DFT results

hydroxylated (101) face of α-cristobalite SiO2 with 4.9 OH nm⁻² present as single silanols, band of the rock of CH3 bonded to C (the higher in wavenumber of 2 such; one mode per cell) at the reacting site after the step O-H* + Hf(MeCp)2Me(OMe) → O-Hf(MeCp)Me(OMe)* + MeCpH, A_cell = 1.6 nm² by PBEsol (remark: not checked against measurements; the product may have lower forms; rough, from few k-points) → IIR per cell (in-plane, x + y) 0.7 km/mol
β-Si3N4(0001) with 6.0 NH2 and 6.0 NH per nm², band of the N-H stretch of weakly hydrogen-bonded NH bonded to two Si (one mode per cell) at the reacting site before the step N-HfCl3* + N2H4 → N-HfCl2(NHNH2)* + HCl (earlier: HfCl4 binds at N-H and loses Cl as HCl), 1.5 nm² cell by PBEsol (remark: not checked against measurements) → IIR per cell (E ⊥ surface) 13 km/mol
Si(110) covered with hydrogen except at the reacting site, band of the scissor of GeH2 bonded to Ge and Si (one mode per cell) at the reacting site after the step Ge2H6(g) → Ge2H5* + H* (at two bonded surface atoms (bare Si and bare Si)), A_cell = 1.3 nm² by PBEsol (remark: not checked against measurements; the product may have lower forms) → IIR per cell (E ⊥ surface) 5.5 km/mol
O/Mo(110) (2×1), 0.5 ML in threefold hollow sites, band of the torsion of CH3 bonded to N (one mode per cell) at the reacting site after the step SiMe3(NMe2) → SiMe3* + NMe2*, A_cell = 1.1 nm² by rev-vdW-DF2 (remark: not checked against measurements; the product may have lower forms) → IIR per cell (E ⊥ surface) 0.1 km/mol
hydroxylated α-Al2O3(0001) surface with 15.3 bridging OH groups per nm², band of the rock of CH3 bonded to Si (mixed with the bend of OH bonded to two Al; the highest in wavenumber of 3 such; 3 modes per cell) at the reacting site before the step O-SiMe3* + ZnEt2 → O-ZnEt* + SiMe3Et (earlier: SiMe3(NMe2) binds at O-H and loses NMe2 as HNMe2), A_cell = 1.4 nm² by PBEsol (remark: not checked against measurements; rough, from few k-points) → IIR per cell (in-plane, x + y) 200 km/mol